We ran HSE06 on r2SCAN geometries on an O atom (bonded to 2 Ga and 1 Zn; 2.92 Å from the defect) at an O vacancy holding one H (charge +1; as H on metal; the missing O was bonded to 2 In and 1 Ga; nearest metals Ga at 1.8 Å, In at 2.3 Å, In at 2.4 Å, Ga at 3.3 Å and Zn at 3.4 Å) in low-density amorphous InGaZnO4 (4.75 g/cm³) (remark: such values missed their lab check; a learned potential made the glass) and found that its oxygen-17 quadrupolar coupling C_Q is 5.86 MHz. When a Ga atom (in C2H6Ga; bonded to 2 C, and to 2 O of the surface) of the adsorbed product of the step O-H* + GaMe3 → O-GaMe2* + CH4 on (101) face of alpha-cristobalite SiO2 carrying 4.9 hydroxyls per square nanometre as single silanols (0.61 nm⁻² coverage) is calculated with PBEsol ΔSCF on r2SCAN+rVV10 geometries (remark: its lab check passed, but had no case like this; its calibration, in a metal, may not carry over; the product may have lower forms), the Ga 2p3/2 XPS peak position on a binding-energy scale zeroed at the adsorbate-free surface's vacuum level and calibrated with one measured line is 1122.81 eV. We ran DFT-r2SCAN on MnP-type RhSb (relaxed using the r2SCAN functional, b the shortest axis and c the longest) and found that its resistivity–mean free path product for transport along a, constant-λ approximation is 22.2 ×10⁻¹⁶ Ω m², its ρ₀λ product along b (constant mean free path approximation) is 19.1 ×10⁻¹⁶ Ω m², its ρ₀λ product along c (constant mean free path approximation) is 21.1 ×10⁻¹⁶ Ω m² and its ρ×λ figure of merit (constant mean free path, from the isotropic average of the conductivity tensor) is 20.7 ×10⁻¹⁶ Ω m². When the etch step (*Si)SiBr3 → *SiBr + SiBr2(g) (SiBr2 leaving) on (111) surface of silicon with one H atop every top-layer Si atom (A = 1.15 nm² per surface cell) is calculated with ωB97M-V//r2SCAN+rVV10 (remark: r2SCAN+rVV10 missed its lab check on desorption), the net reaction energy after product desorption is 1.65 eV and the product desorption energy is 0.35 eV. We ran r2SCAN+rVV10//rev-vdW-DF2 on RuF3 adsorbed on Ru(0001) (remark: the same calculation in rev-vdW-DF2 missed its lab check; some starts fell apart, so it may be short-lived) and found that its adsorbate binding energy (negative = attractive) is -4.55 eV and its formation energy, ΔE_form, using solid Ru, HF gas and H2 gas as references is -0.53 eV. We ran PBE0-D3(BJ) on r2SCAN+rVV10 geometries on the reaction Hf-O + H2O → Hf-OH + H-O of one molecule with one Hf-O bond in amorphous HfO2 (at one 2.2 Å bond picked as typical, with the attacked Hf bonded to 6 O, and the leaving O to 4 Hf at angles of 99°, 102° and 105° to the bond) (remark: a learned potential made the glass; the attacked bond doesn't fully break) and found that its calculated supercell band gap at Γ in the product state is 6.09 eV. When an O atom (bonded to 4 Zn at 1.95 to 2.01 Å) in amorphous In-Ga-Zn oxide (In:Ga:Zn = 1:1:4) (defect-free, quenched sample 1) is calculated with DFT-r2SCAN (remark: such values missed their lab check; a learned potential made the glass; the sign means little, as η is near 1), the oxygen-17 quadrupolar coupling C_Q is 2.46 MHz and the EFG tensor asymmetry is 0.94. We ran DFT-r2SCAN on interstitial O in α-Al2O3 [R-3c] (net spin 1 μB at charge +1 and 0 μB at charge 0) (remark: from an extrapolated curve; such values missed their lab check) and found that its lattice relaxation energy in charge state +1, starting from the relaxed structure of charge state 0 is 1.26 eV and its S (q = +1, from the q = 0 geometry) is 25. When polar orthorhombic (Pca21) HfO2 with Fe on 18.8% of the cation sites and compensating vacancies on 4.69% of the O sites (stress-free, one quasi-random Hf26Fe6O61 cell) is calculated with r2SCAN+rVV10 (remark: not checked against measurements), the a-axis lattice parameter is 5.183 Å, the cell length b is 5.000 Å and the c-axis lattice parameter is 5.029 Å. When the aqueous cleavage of the Si-O bond of SiH-O at a corner of the cage Si4O6, whose other corners bear H (a cluster model of hydrogen silsesquioxane) by HF with H3O⁺ (with 3 extra water molecules treated explicitly, 1 mol L⁻¹ preassembled etchant, via an associative pathway) is calculated with ωB97M-V/SMD//B3LYP-D4 (remark: this method missed its lab check), the overall free-energy barrier ΔG‡ (25 °C, largest climb from the reactants or any earlier minimum) is 45.3 kJ/mol and the lg(k/s⁻¹) per bond from Eyring theory at 25 °C and c(preassociated etchant) = 1 mol/L is 4.9. When C on S's site next to a vacancy of W in 2H-WS2 [P63/mmc] (2H polytype, at the measured lattice, charge -2) is calculated with DFT-r2SCAN, the Bader charge of one S atom 2.0 Å from the defect center is -0.28 e, the Bader charge of one W atom 2.2 Å from the defect center is 1.44 e, the Bader charge of one S atom 2.5 Å from the defect center is -0.26 e, the Bader charge of one S atom 2.6 Å from the defect center is -0.62 e, the Bader charge of one S atom 2.7 Å from the defect center is -0.67 e and the Bader charge of one W atom 2.9 Å from the defect center is 1.26 e. When S adsorbed on clean Mo(110), coverage 3.6 nm⁻² (A = 0.84 nm² per surface cell) is calculated with r2SCAN+rVV10, the mean Bader charge of added S bonded to 4 Mo is -0.90 e and the average S–Mo distance for added S with 4 bonded Mo neighbours is 2.578 Å. We ran r2SCAN + Boltzmann transport with a constant relaxation time on LaZn2Al2 [I4/mmm] (r2SCAN structure) (remark: this method missed its lab check on Hall coefficients for a constant mean free path; a component's sign depends on the scattering that is assumed) and found that its ordinary RH (B ∥ a, B → 0, 295 K) is 4.78 ×10⁻¹⁰ m³/C, its ordinary Hall coefficient R0 in the low-field limit (T = 295 K, H ∥ c, negative for electrons) is -0.075 ×10⁻¹⁰ m³/C and its orientation-averaged normal Hall coefficient at 295 K (low field, negative for n-type conduction) is 3.16 ×10⁻¹⁰ m³/C. When cleavage of the SiBr3–F bond in gas-phase SiFBr3 is calculated with CCSD(T)//ωB97X-D3(BJ) (remark: not checked against measurements), the ΔE_diss(0 K) is 6.45 eV.